First-principles data

Substitutional Zn on the Ag site at the 1/2⟨110⟩ edge dislocation in Ag in Fm-3m, cubic (Burgers vector 1/2⟨110⟩, line along ⟨112⟩, glide plane (111), one defect per 9.9 Å of line) was studied in PBEsol, where its distance from Zn to its nearest atom (at the core) equals 2.67 Å, its Löwdin charge of Zn (at the core) equals 0.74 e, its distance of its best site from the core's centre equals 5.5 Å and its excess Voronoi volume of its best site in the clean core equals -2.0 %.